DFT results

Within r2SCAN+rVV10, C11H7ClO3 (P-1) is found to have a formation energy of -0.23 eV/atom. In3SeF7 (P3m1) was studied in hybrid DFT (HSE06), where its theoretical Eg equals 3.88 eV. Within DFT (r2SCAN), Sr2NiPd4As3 (P-4m2) is found to have a formation energy of -0.70 eV/atom. La2CuNpS5 (Cmc21) was studied in hybrid DFT (HSE06), where its theoretical energy gap for one spin direction equals 0.60 eV. Within DFT (r2SCAN), Hf2NiIr (P21/m) is found to have an average Bader charge of Hf of 1.63 e, an average Bader charge of Ni of -1.11 e and an average Bader charge of Ir of -2.16 e. Within DFT (r2SCAN), K3Y(AsO4)2 (P-3m1) is found to have a K 3p orbital occupancy per atom of 6.0, a centroid of the occupied K 3p PDOS (E_VBM = 0) of -11.44 eV, an Y 4d orbital occupancy per atom of 1.3, a centroid of the occupied Y 4d PDOS (E_VBM = 0) of -3.08 eV, an As 4s orbital occupancy per atom of 0.5 and a centroid of the occupied As 4s PDOS (E_VBM = 0) of -7.86 eV. CuSe3O9 (Cc) was studied in DFT (r2SCAN), where its shortest Se–O bond length equals 1.60 Å and its shortest Cu–O bond length equals 1.91 Å. Sc5Mg2Hf (I4/mmm) was studied in DFT (r2SCAN), where its lightness in the CIE L*a*b* color space equals 80, its a* value equals -1, its b* coordinate in CIELAB colour space equals 5 and its metric chroma C*ab equals 5.